## ordered ZnSe0.25S0.75 (space group P-43m), palladium interstitial, an ordered alloy
r²SCAN with HSE06 band edges results
remark: a lower state may be missing
zero-phonon line energy E_ZPL for capture of an electron by the defect with charge +1: 2.09 eV
relaxation energy for electron capture in charge state +1: 0.69 eV
PL FWHM (300 K, electron capture, initial charge +1): 0.45 eV

## yttrium aluminum garnet (YAG), rhenium atom occupying an aluminum lattice site, on the 16a site with 6 O neighbours at a mean 1.92 Å
DD-RSH-CAM results
zero-phonon line energy E_ZPL for capture of an electron by the defect with charge +2: 5.13 eV
relaxation energy for electron capture in charge state +2: 1.23 eV
⟨ħω⟩ (e⁻ capture, initial q = +2): 98 meV
Huang–Rhys factor S (lower bound, electron capture, q = +2): 12.6
classical barrier for nonradiative electron capture in the +2 charge state: 3.09 eV
peak photon energy emitted if electron capture by the +2 charge state is radiative: 3.90 eV